Simulation summary

r2SCAN+rVV10 predicts that bis(ethylbenzene)molybdenum adsorbed on a full inhibitor layer of aniline (bound by aniline → C6H6N* + ½ H2; 2.0 per nm²), less one molecule per cell, on bare W(110) (1.48 nm² cell) has a minimum C(molecule)–W(surface) distance of 2.24 Å, a minimum Mo(molecule)–W(surface) distance of 2.44 Å, a h(Mo) of the precursor above the uppermost heavy atom of the unperturbed layer of -0.4 Å and a net QTAIM (Bader) charge of the adsorbed species of -1.20 e.